Crystal	Space group	Theory	Remark	ΔH_f [eV/atom]
CuGeP2	I-42d	MACE-MPA-0 (machine-learned potential)	-	-0.1
BeHg4SSe4	R3m	r²SCAN	-	-0.3
NaO9Rb2Ta3	P-3m1	GGA-PBEsol	-	-2.7
Mg4S2SeTe2Zn	Cm	GGA-PBEsol	-	-1.0
HfPdZn2	F-43m	DFT-LDA	-	-0.4
Ge4SiSn7	P3m1	OFR2	doubtful: it includes the strain energy of another functional's geometry	0.1
NbPtIn	F-43m	DFT-LDA	-	-0.5
AlCu4Ti	Cmmm	r²SCAN	-	-0.2